DFT results

## ScYCl3 (space group No. 12), gap: HSE06, wavelength: 1550, thickness: 500
r²SCAN+rVV10 with independent particles and HSE06's gap, at 1550 nm results
refractive index at 1550 nm (for photon energies below the direct gap): 2.93
Δn at 1550 nm (for hν < direct E_g): 0.225

## Li2GeTe2 (space group No. 31), gap: HSE06, wavelength: 1550, thickness: 500
r²SCAN+rVV10 with independent particles and HSE06's gap, at 1550 nm results
refractive index at 1550 nm (for photon energies below the direct gap): 4.12
Δn at 1550 nm (for hν < direct E_g): 1.241

## ordered ZrSe1.5S0.5 (space group No. 166), gap: G0W0, wavelength: 1550, thickness: 500
r²SCAN with independent particles and G0W0's gap, at 1550 nm results
refractive index at 1550 nm (for photon energies below the direct gap): 3.15
Δn at 1550 nm (for hν < direct E_g): 0.132